Computed values

According to r2SCAN molecular dynamics, the recoil ejection of WH from the surface of initially clean W(110) surface with H at a coverage of 4.7 × 10¹⁴ cm⁻² (WH kicked as a unit along the outward surface normal, shared ligands included, 10 W-W, 1 W-H and 2 H-W surface bonds, W 1.11 Å below the topmost atom, 0.85 nm² supercell, T = 0 K, one 11.4 eV recoil trajectory, fragment taken as the kicked atoms with whatever ligands clung to them, less any lost) has a retarding force on the leaving fragment at 164.76 fs of 0.77 eV/Å, a retarding force on the leaving fragment at 217.18 fs of 0.37 eV/Å and a retarding force on the leaving fragment at 277.25 fs of 0.25 eV/Å. At the r2SCAN molecular dynamics level, the recoil ejection of HfCl from the surface of initially bare monoclinic HfO2(-111), then modified (O replaced by 2 Cl: 3.1 per nm²) (kick along the outward normal to the group HfCl as a whole with ligands that it shared with its neighbours, which has 4 Hf-O, 1 Hf-Cl and 1 Cl-Hf bonds to the surface and whose Hf lies 2.33 Å below the highest atom, 1.31 nm² cell at 0 K, one trajectory after a recoil of 25.31 eV, the departing fragment being the kicked atoms with any ligands that hung on them, less any that have broken away) shows a retarding force on the leaving fragment at 101.2 fs of 6.06 eV/Å, a retarding force on the leaving fragment at 127.43 fs of 0.09 eV/Å, a retarding force on the leaving fragment at 155.63 fs of 3.32 eV/Å, a retarding force on the leaving fragment at 195.96 fs of 1.58 eV/Å, a retarding force on the leaving fragment at 235.58 fs of -0.81 eV/Å and a retarding force on the leaving fragment at 284.21 fs of -0.55 eV/Å. According to r2SCAN molecular dynamics, the recoil ejection of SiF(OH) from the surface of OH-bearing amorphous SiO2 in reconstructed form, with HF added at 0.7 per nm² (15.68 eV kick of the SiF(OH) group as a whole away from the surface along its normal, attached through 2 Si-O bonds, Si 2.58 Å below the topmost atom, 1.45 nm² cell at 0 K, one trajectory, fragment = kicked atoms with any co-departing ligands, minus dropped ones) (remark: a learned potential made the glass) has a retarding force on the leaving fragment at 154.25 fs of -0.80 eV/Å and a retarding force on the leaving fragment at 191.75 fs of 1.34 eV/Å. At the r2SCAN molecular dynamics level, the recoil ejection of ZnF from the surface of initially bare wurtzite ZnO(10-10), then modified (O replaced by 2 F: 4.5 per nm²) (kick along the outward normal to the group ZnF as a whole with ligands that it shared with its neighbours, which has 1 Zn-O, 4 Zn-F and 1 F-Zn bonds to the surface and whose Zn lies 0.88 Å below the highest atom, 1.34 nm² cell at 0 K, one trajectory after a recoil of 7.219 eV, the departing fragment being the kicked atoms with any ligands that hung on them, less any that have broken away) (remark: may be off, as the trajectory didn't conserve energy well) shows a retarding force on the leaving fragment at 129.2 fs of 1.18 eV/Å, a retarding force on the leaving fragment at 164.12 fs of 0.12 eV/Å, a retarding force on the leaving fragment at 199.18 fs of -0.36 eV/Å and a retarding force on the leaving fragment at 235.18 fs of 0.12 eV/Å. At the r2SCAN molecular dynamics level, the recoil ejection of TiO3 from the surface of TiN(100) partially O-substituted on the N sublattice at 8.4 per nm², initially bare (single trajectory, E_recoil = 23.21 eV, TiO3 with its bridging ligands kicked collectively along the outward normal, 2 Ti–N + 12 O–Ti bonds to the surface, Ti depth 0.36 Å below the top atom, cell area 0.71 nm², 0 K, leaving fragment = kicked atoms + ligands still attached − any lost) shows a retarding force on the leaving fragment at 7.99 fs of 6.25 eV/Å, a retarding force on the leaving fragment at 16.32 fs of 6.96 eV/Å, a retarding force on the leaving fragment at 24.79 fs of 7.82 eV/Å, a retarding force on the leaving fragment at 34.92 fs of 7.67 eV/Å, a retarding force on the leaving fragment at 47.18 fs of 4.78 eV/Å and a retarding force on the leaving fragment at 60.99 fs of 4.54 eV/Å. At the r2SCAN molecular dynamics level, the recoil ejection of GeH from the surface of Si0.5Ge0.5(100) with Si–Ge dimers carrying OH on the Si and H on the Ge, the Si end alternating from side to side along the row (8.597 eV kick of the GeH group as a whole away from the surface along its normal, attached through 3 Ge-Si bonds, Ge 2.14 Å below the topmost atom, 1.22 nm² cell at 0 K, one trajectory, fragment = kicked atoms with any co-departing ligands, minus dropped ones) shows a retarding force on the leaving fragment at 11.8 fs of 3.33 eV/Å, a retarding force on the leaving fragment at 23.8 fs of 4.34 eV/Å, a retarding force on the leaving fragment at 37.3 fs of 3.97 eV/Å, a retarding force on the leaving fragment at 56.15 fs of 2.32 eV/Å, a retarding force on the leaving fragment at 81.43 fs of 1.54 eV/Å and a retarding force on the leaving fragment at 112.32 fs of 0.70 eV/Å. According to r2SCAN molecular dynamics, the recoil ejection of AlH from the surface of initially clean Al(111) surface with H at a coverage of 14.5 × 10¹⁴ cm⁻² (4.146 eV kick of the AlH group as a whole away from the surface along its normal, attached through 3 Al-H bonds, Al 1.58 Å below the topmost atom, 0.83 nm² cell at 0 K, one trajectory, fragment = kicked atoms with any co-departing ligands, minus dropped ones) has a retarding force on the leaving fragment at 116.72 fs of 0.94 eV/Å and a retarding force on the leaving fragment at 141.55 fs of 0.39 eV/Å.